Simulation summary

A Cl atom (in Cl3In; bonded to In; one of 2 alike) of reacted InCl3 (inserted into a surface Si-Si bond) on H-terminated Si(100)-(2×1) (one H per dimer atom) (adsorption density 0.85 nm⁻²) was studied in r2SCAN on r2SCAN+rVV10 geometries (remark: other products may be lower), where its Q_Bader of Cl (ground state) equals -0.59 e, its final-state Bader charge of Cl, including the core-hole charge equals 0.09 e and its number of electrons gained by the adsorbate on core-hole formation from Bader analysis, which overestimates the charge transfer equals 0.34. Within r2SCAN on r2SCAN+rVV10 geometries, a Cl atom (bonded to 3 Ru of the surface) of reacted AlMe2Cl (split into CH3Al (on Ru), CH3 (on Ru) and Cl (on Ru)) on bare Ru(0001) (coverage 0.99 per nm²) (remark: other products may be lower) is found to have a Q_Bader of Cl (ground state) of -0.48 e, a final-state Bader charge of Cl, including the core-hole charge of -0.04 e and a number of electrons gained by the adsorbate on core-hole formation from Bader analysis, which overestimates the charge transfer of 0.59.